First-principles data

According to r2SCAN, against HSE06's band edges, substitutional Ni on the Al site (Ni_Al) in α-aluminium oxide (space group R-3c) has a donor ionization energy ΔED from the conduction band edge of 5.98 eV, an acceptor ionization energy of 2.77 eV, a depth of the defect's deepest level from the nearer band edge of 2.77 eV, a defect luminescence band maximum of 4.12 eV and a classical capture barrier height in the configuration coordinate diagram of 3.50 eV.